Within r2SCAN+rVV10, the reaction [C3H8N]* + HfCp(NMe2)3 → NMe2* + [C3H8N]Hf(C5H5)(NMe2)2* (HfCp(NMe2)3 = (cyclopentadienyl)tris(dimethylamido)hafnium) at a full inhibitor layer of trimethylamine (bound by NMe3 → C3H8N* + ½ H2; 3.2 per nm²), less one molecule per cell, on clean (0001) facet of Ru (1.57 nm² cell) (remark: an unconfirmed saddle) is found to have an atoms-in-molecules (AIM) charge of the reacting Ru atom at the transition state of 0.04 e and an atoms-in-molecules (AIM) charge of the reacting Hf atom at the transition state of 2.38 e.